PtCuAl, thin film exposing the (110) face, ~8 Å thick, outermost Cu replaced by Ag by LDA → density of states within about 0.2 eV of the Fermi level 0.401 states/eV per atom
YScSi(100) (I4/mmm), 6.3 Å thick film by r²SCAN → surface energy 1.4 J/m2
FeCu$_4$S$_4$ (I$\bar{4}$2m), neutral Cu antisite on the S site (Cu$_{\mathrm{S}}$), 36-atom host supercell, chemical potentials taken from the elemental phases by GGA-PBEsol → formation energy 3.1 eV
MgCdZnHgS$_4$ (I$\bar{4}$) by TASK → hole mass (harmonic mean over directions) 0.504 m_e
Rh$_2$AsBi (P2$_1$/c) by PET-OMat-S (machine-learned potential) → formation energy -0.3 eV/atom
Hf$_2$Te$_3$ (P2$_1$/m) by GGA-PBEsol → volume 27 Å³/atom
BaSrCaLaTe$_4$ (P2/m) by PET-OMAD-S (machine-learned potential) → shear modulus (Hill average) 18.91 GPa, Young's modulus (Hill average) 48.76 GPa, highest zone-centre vibration of the computed cell 173.8 cm⁻¹, energy of mixing from Ba2CaLaTe4 and Sr2CaLaTe4 in the P2/m structure 3.584 meV/atom, Poisson's ratio (Hill average) 0.289, longitudinal speed of sound in a polycrystal 3.431 km/s
scheelite-type ScVO4 (I41/a), (001) surface, 13.2 Å film by r²SCAN+D3(BJ)-ATM → ionization potential 8.1 eV
FrRbMnF$_6$ (F$\bar{4}$3m) by HSE → volume 20 Å³/atom
BrCl (Cmcm), neutral H interstitial, 32-atom cell by r²SCAN+D3(BJ) → largest shift of a host atom 0.418 Å
MnFe3Co3 (R3m) by GGA-PBEsol → magnetic moment 1.2 μB/atom
ZrCuAl(10$\bar{1}$0) (P$\bar{6}$2m), 22.7 Å thick film by GGA-PBEsol → surface energy 2.2 J/m2
ScNb$_2$Si$_2$(100) (P4/mbm), 13.7 Å thick film by r²SCAN → mean distance to the nearest neighbour 2.567 Å, distance between the film's outermost nuclei 12.33 Å, shortest distance between two atoms 2.430 Å
SrMn2Sb2 (P-3m1), S substituting for Sb, 1 in 12 by GAM (remark: doubtful) → net spin moment of the cell 0.239 μB, largest spin moment on one atom 4.200 μB
W$_3$MoSe$_7$Te (Pm) by HISS+SOC → theoretical widest gap near the Fermi level 1.327 eV, theoretical gap between filled and empty levels 1.327 eV
NbMo$_3$S$_3$Se$_5$ (Cm), neutral Mo vacancy (V$_{\mathrm{Mo}}$) (next to 2 S and 4 Se), 24-atom host supercell, chemical potentials taken from the elemental phases by r²SCAN (remark: doubtful: it includes the strain energy of another functional's geometry) → formation energy 5.4 eV